## CaMoB4 (P6/mmm)
r2SCAN meta-GGA results
n(Mo 4d) per atom summed over filled states: 5.0
occupied Mo 4d band center relative to the Fermi level: -4.16 eV
n(B 2p) per atom summed over filled states: 2.6
occupied B 2p band center relative to the Fermi level: -4.85 eV

## Ca2Ir2InSn3 (Cm, #8)
r2SCAN meta-GGA results
n(Ir 5d) per atom summed over filled states: 8.3
occupied Ir 5d band center relative to the Fermi level: -2.52 eV
n(In 5s) per atom summed over filled states: 1.3
occupied In 5s band center relative to the Fermi level: -5.80 eV
n(In 5p) per atom summed over filled states: 2.4
occupied In 5p band center relative to the Fermi level: -3.00 eV

## C6H10N4O (P-1)
r²SCAN+rVV10 results
n(N 2p) per atom summed over filled states: 3.6
band center ε_2p − E_VBM of occupied N states: -4.87 eV

## Y3Bi5O12 (I-43m, #217)
r2SCAN meta-GGA results
n(Y 4d) per atom summed over filled states: 1.1
band center ε_4d − E_VBM of occupied Y states: -2.51 eV
n(Bi 6s) per atom summed over filled states: 1.6
band center ε_6s − E_VBM of occupied Bi states: -7.99 eV
n(Bi 6p) per atom summed over filled states: 1.6
band center ε_6p − E_VBM of occupied Bi states: -2.95 eV

## BaCeCuSeS2 (Cmcm)
r²SCAN+rVV10 results
n(Ba 5p) per atom summed over filled states: 6.0
band center ε_5p − E_VBM of occupied Ba states: -13.89 eV
n(Ce 5d) per atom summed over filled states: 1.9
n(Ce 4f) per atom summed over filled states: 1.3
band center ε_4f − E_VBM of occupied Ce states: -0.26 eV
n(Cu 3d) per atom summed over filled states: 9.7

## Sc2ZrRu3 (P4/mmm, #123)
r2SCAN meta-GGA results
n(Sc 3d) per atom summed over filled states: 1.8
occupied Sc 3d band center relative to the Fermi level: -1.79 eV
n(Zr 4d) per atom summed over filled states: 2.9
occupied Zr 4d band center relative to the Fermi level: -2.41 eV
n(Ru 4d) per atom summed over filled states: 7.5
occupied Ru 4d band center relative to the Fermi level: -1.83 eV

## La2IrZnIn (P21/m)
r2SCAN meta-GGA results
n(Zn 3d) per atom summed over filled states: 9.9
occupied Zn 3d band center relative to the Fermi level: -7.23 eV
n(In 5s) per atom summed over filled states: 1.3
occupied In 5s band center relative to the Fermi level: -5.40 eV
n(In 5p) per atom summed over filled states: 2.6
occupied In 5p band center relative to the Fermi level: -1.55 eV

## Cu2HgMnS4 (I-42m)
r2SCAN meta-GGA results
n(S 3p) per atom summed over filled states: 4.9
occupied S 3p band center relative to the Fermi level: -3.40 eV

## cubic Cu3N
r2SCAN meta-GGA results
n(Cu 3d) per atom summed over filled states: 9.6
band center ε_3d − E_VBM of occupied Cu states: -2.85 eV
n(N 2p) per atom summed over filled states: 4.6
band center ε_2p − E_VBM of occupied N states: -5.99 eV

## (N2H6)(C2O2N8) (P-1, #2)
r²SCAN+rVV10 results
n(N 2p) per atom summed over filled states: 3.1
band center ε_2p − E_VBM of occupied N states: -5.36 eV

## La6Ni2Ge (Immm, #71)
r2SCAN meta-GGA results
n(La 5d) per atom summed over filled states: 2.3
occupied La 5d band center relative to the Fermi level: -1.51 eV
n(La 4f) per atom summed over filled states: 0.2
occupied La 4f band center relative to the Fermi level: -1.28 eV
n(Ni 3d) per atom summed over filled states: 8.8
occupied Ni 3d band center relative to the Fermi level: -2.07 eV

## Ca2CoNbO6 (P21/m)
r²SCAN+U results
n(Co 3d) per atom summed over filled states: 6.8
band center ε_3d − E_VBM of occupied Co states: -4.62 eV
n(Nb 4d) per atom summed over filled states: 2.6
band center ε_4d − E_VBM of occupied Nb states: -3.98 eV
n(O 2p) per atom summed over filled states: 5.1
band center ε_2p − E_VBM of occupied O states: -2.32 eV

## Zr3Co2AuAl3 (P-62m, #189)
r2SCAN meta-GGA results
n(Al 3p) per atom summed over filled states: 2.4
occupied Al 3p band center relative to the Fermi level: -3.03 eV

## BaAgAuZn (R3m, #160)
r2SCAN meta-GGA results
n(Ba 5p) per atom summed over filled states: 6.0
occupied Ba 5p band center relative to the Fermi level: -14.24 eV
n(Ag 4d) per atom summed over filled states: 9.9
occupied Ag 4d band center relative to the Fermi level: -5.19 eV
n(Au 5d) per atom summed over filled states: 9.8
occupied Au 5d band center relative to the Fermi level: -4.81 eV

## TlAgInBr5 (C2/c, #15)
r²SCAN+rVV10 results
n(Tl 6s) per atom summed over filled states: 2.0
band center ε_6s − E_VBM of occupied Tl states: -4.14 eV
n(Tl 6p) per atom summed over filled states: 0.8
n(Ag 4d) per atom summed over filled states: 9.9
band center ε_4d − E_VBM of occupied Ag states: -2.29 eV
n(In 5s) per atom summed over filled states: 0.9

## Ca6Cu2Al (Immm, #71)
r2SCAN meta-GGA results
n(Cu 3d) per atom summed over filled states: 9.9
occupied Cu 3d band center relative to the Fermi level: -3.00 eV
n(Al 3p) per atom summed over filled states: 3.6
occupied Al 3p band center relative to the Fermi level: -1.03 eV